zinc selenide, Cl_{Se}–In_{Zn} complex, charge 0, atom: Cl with 3 Zn at 2.37 to 3.02 Å and 1 In at 2.94 Å, part of the defect
functional: PBEsol ΔSCF on r2SCAN geometries
remark: such values missed their lab check, which had only other elements
Cl 2p core-level shift with respect to Cl_Se in the +1 charge state: -1.06 eV

cadmium telluride, Cl_{Te}–P_{Te} complex, charge 0, atom: Cl with 3 Cd at 2.77 to 2.81 Å, part of the defect
functional: PBEsol ΔSCF on r2SCAN geometries
remark: such values missed their lab check, which had only other elements
Cl 2p core-level shift with respect to Cl_Te in the +1 charge state: -0.24 eV

2H-tungsten diselenide, Cl_{Se}–Ta_{W} complex, 2H polytype, at the measured lattice, charge 0, atom: Cl with 2 W at 2.47 Å and 1 Ta at 2.50 Å, part of the defect
functional: r2SCAN ΔSCF
remark: such values missed their lab check, which had only other elements
Cl 2p core-level shift with respect to Cl_Se in the +1 charge state: -0.51 eV
initial-state component of the Cl 2p XPS chemical shift, referenced to chlorine substituting for selenium in the +1 charge state: -0.58 eV
final-state component of the Cl 2p CLS (vs. Cl_Se with q = +1): 0.07 eV

cuprite cuprous oxide, Cl_{O}–Cl_{O} complex, charge 0, atom: Cl with 6 Cu at 2.33 to 2.75 Å and 1 O at 2.84 Å, part of the defect
functional: PBEsol ΔSCF on r2SCAN geometries
remark: such values missed their lab check, which had only other elements; less sure, as charge may have moved towards the hole
Cl 2p core-level shift with respect to Cl_O in the +1 charge state: -2.98 eV